Within optPBE-vdW, Mg2LaAg (F-43m) is found to have an elastic modulus C44 of 19.77 GPa, a Poisson's ratio (Voigt–Reuss–Hill average) of 0.338, a longitudinal wave velocity of the polycrystalline aggregate of 3.680 km s⁻¹, a transverse wave speed cT in a polycrystalline solid of 1.823 km s⁻¹ and a Debye temperature from elastic wave velocities of 208.6 K.
Ti3Mo (P4/nmm) was studied in EAM (force field) (remark: doubtful: the cell is unstable against strain in DFT), where its elastic modulus C44 equals 90.47 GPa, its Poisson's ratio (Voigt–Reuss–Hill average) equals 0.323, its longitudinal wave velocity of the polycrystalline aggregate equals 6.036 km s⁻¹, its transverse wave speed cT in a polycrystalline solid equals 3.090 km s⁻¹ and its Debye temperature from elastic wave velocities equals 400.5 K. As measured, Ti0.75Mo0.25 (alloy, bcc (β), Im-3m) has a Debye temperature of 320 K (calorimetric, low-temperature specific heat).
TaCu₅Al₄ (P4/mmm, no. 123) was studied in PET-OMat-S (machine-learned potential), where its elastic modulus C44 equals 84.83 GPa, its Poisson's ratio (Voigt–Reuss–Hill average) equals 0.358, its longitudinal wave velocity of the polycrystalline aggregate equals 5.041 km s⁻¹, its transverse wave speed cT in a polycrystalline solid equals 2.371 km s⁻¹ and its Debye temperature from elastic wave velocities equals 333.8 K.
Within PET-MAD-S 1.6 (machine-learned potential), Ba₄N₂HI (R3̄m, no. 166) is found to have an elastic modulus C44 of 21.83 GPa, a Poisson's ratio (Voigt–Reuss–Hill average) of 0.258, a longitudinal wave velocity of the polycrystalline aggregate of 3.516 km s⁻¹, a transverse wave speed cT in a polycrystalline solid of 2.007 km s⁻¹ and a Debye temperature from elastic wave velocities of 219.4 K.
HfIrSn (F4̄3m, no. 216) was studied in r²SCAN, where its elastic modulus C44 equals 44.27 GPa, its Poisson's ratio (Voigt–Reuss–Hill average) equals 0.361, its longitudinal wave velocity of the polycrystalline aggregate equals 4.198 km s⁻¹, its transverse wave speed cT in a polycrystalline solid equals 1.959 km s⁻¹ and its Debye temperature from elastic wave velocities equals 237.7 K.
V₂Te (I4/mmm, no. 139) was studied in PET-OMat-S (machine-learned potential), where its elastic modulus C44 equals 30.63 GPa, its Poisson's ratio (Voigt–Reuss–Hill average) equals 0.341, its longitudinal wave velocity of the polycrystalline aggregate equals 4.696 km s⁻¹, its transverse wave speed cT in a polycrystalline solid equals 2.308 km s⁻¹ and its Debye temperature from elastic wave velocities equals 304.4 K.
ZrNb₂Al (P4/mmm, no. 123) was studied in PET-OMAD-S (machine-learned potential), where its elastic modulus C44 equals 51.40 GPa, its Poisson's ratio (Voigt–Reuss–Hill average) equals 0.312, its longitudinal wave velocity of the polycrystalline aggregate equals 5.181 km s⁻¹, its transverse wave speed cT in a polycrystalline solid equals 2.707 km s⁻¹ and its Debye temperature from elastic wave velocities equals 342.0 K.
Ti₂As₃S (P4mm, no. 99) was studied in MACE-MPA-0 (machine-learned potential), where its elastic modulus C44 equals 51.69 GPa, its Poisson's ratio (Voigt–Reuss–Hill average) equals 0.285, its longitudinal wave velocity of the polycrystalline aggregate equals 5.660 km s⁻¹, its transverse wave speed cT in a polycrystalline solid equals 3.106 km s⁻¹ and its Debye temperature from elastic wave velocities equals 402.4 K.
MgHgS₂ (R3̄m, no. 166) was studied in PET-OMAD-S+D3(BJ) (machine-learned potential), where its elastic modulus C44 equals 16.18 GPa, its Poisson's ratio (Voigt–Reuss–Hill average) equals 0.293, its longitudinal wave velocity of the polycrystalline aggregate equals 3.950 km s⁻¹, its transverse wave speed cT in a polycrystalline solid equals 2.135 km s⁻¹ and its Debye temperature from elastic wave velocities equals 250.8 K.
Ba₄MgSn (P4/mmm, no. 123) was studied in SevenNet-0 (machine-learned potential), where its elastic modulus C44 equals 5.37 GPa and its Poisson's ratio (Voigt–Reuss–Hill average) equals 0.328.
AgSc2AsSe2 (I-4m2) was studied in PET-OMat-S (machine-learned potential), where its elastic modulus C44 equals 7.86 GPa, its Poisson's ratio (Voigt–Reuss–Hill average) equals 0.438, its longitudinal wave velocity of the polycrystalline aggregate equals 3.671 km s⁻¹, its transverse wave speed cT in a polycrystalline solid equals 1.217 km s⁻¹ and its Debye temperature from elastic wave velocities equals 135.2 K.
Hg₄CdS₅ (I4̄m2, no. 119) was studied in GGA-PBEsol, where its elastic modulus C44 equals 24.35 GPa, its Poisson's ratio (Voigt–Reuss–Hill average) equals 0.379, its longitudinal wave velocity of the polycrystalline aggregate equals 3.407 km s⁻¹, its transverse wave speed cT in a polycrystalline solid equals 1.507 km s⁻¹ and its Debye temperature from elastic wave velocities equals 172.3 K.